Q: What does PBEsol with spin-orbit coupling in second variation give for Hf4Fe4Ge7 in I4/mmm?
A: The anisotropy constant K in PBEsol is -0.277 MJ/m³, the anisotropy energy per magnetic atom in PBEsol is -0.099 meV and the orbital moment of the most magnetic atom in PBEsol is 0.085 μB.